We ran DFT-PBEsol on the Mn3B2(101) surface in #127 (7.7 Å thick film) and found that its γ_surf is 3.5 J/m2.
When the Mg8LaSb6(11-20) surface in #148 (8.1 Å thick film) is calculated with WC (remark: doubtful: it includes the strain energy of another functional's geometry), the γ_surf is 0.8 J/m2.